Task: estimate the HSE06+BSE result for post-perovskite magnesium metagermanate.
Answer: refractive index at 589 nm including excitonic effects 2.009
Experiment gives MgGeO3 (phase not stated) a refractive index of 1.741 (at 589 nm, least principal value).

Q: What does HSE06+BSE give for orthorhombic LaLuS3 (#62)?
A: The refractive index at 589 nm including excitonic effects is 2.728.

Task: estimate the HSE06+BSE result for wurtzite-derived zinc silicon nitride (+3% [001]/[100] shear strain).
Answer: refractive index at 589 nm including excitonic effects 2.299
When ZnSiN2 (Pna21) is measured, the refractive index is 2.205 (film, at 676.4 nm, along c, TE max guided mode, assumed to be n_z).

Q: What does HSE06+BSE give for rhombohedral MgScInSiO6 (#146)?
A: The refractive index at 589 nm including excitonic effects is 2.033.

Q: What does HSE06+BSE give for spinel zinc gallate?
A: The refractive index at 589 nm including excitonic effects is 1.996.
Experiment gives it a refractive index of 1.948 (spinel, single crystal, at 600 nm, ellipsometry).

Q: What does G0W0+BSE give for monoclinic C10H12N2 (#14)?
A: The refractive index at 589 nm including excitonic effects is 1.751.

Q: What does HSE06+BSE give for orthorhombic ordered Sn0.75Ge0.25O2 (#21)?
A: The refractive index at 589 nm including excitonic effects is 1.998.

Q: What does G0W0+BSE give for rhombohedral ordered AlP0.5As0.5 (#160) (-1.6% biaxial strain parallel to (10-10))?
A: The refractive index at 589 nm including excitonic effects is 3.163.